First-principles data

VCr8 (I4/mmm) / r²SCAN / net magnetic moment μ: 0.00 Bohr magnetons per atom
MgPd2Sn2 (P-3m1) / r²SCAN / net magnetic moment μ: 0.00 Bohr magnetons per atom